First-principles data

## CaBe2Ge2-type Co$_2$ThP$_2$
DFT (r2SCAN) results
electric field gradient (EFG) V$_{zz}$ at thorium nuclei: 0.78 ×10²¹ V/m²
η of the EFG at Th: 0.00
Th quadrupolar coupling constant C$_Q$ (absolute value): 58.6 MHz
highest NQR transition frequency for Th: 17.6 MHz

## Mg₂SnBi [No. 1]
r2SCAN+rVV10 results
total solar absorptance of an opaque surface: 48 %
fraction of daylight transmitted by a 10-nm-thick film: 20 %
spectral extent of optical hyperbolicity: 0.00 eV
average interband contribution to Im(ε) in the 800–2500 nm range: 15

## C$_{12}$H$_{12}$Cl$_2$CoN$_2$ [P-1]
hybrid DFT (HSE06) results
calculated E$_{gap}$: 4.1 eV

## InAuTi$_2$ [P4/mmm]
DFT (r2SCAN) results
Im ε$_{inter}$ at ħω = 0.5 eV: 36
Im ε$_{inter}$ at ħω = 0.75 eV: 31
Im ε$_{inter}$ at ħω = 1 eV: 23
Im ε$_{inter}$ at ħω = 1.25 eV: 21
Im ε$_{inter}$ at ħω = 1.5 eV: 18
Im ε$_{inter}$ at ħω = 2 eV: 14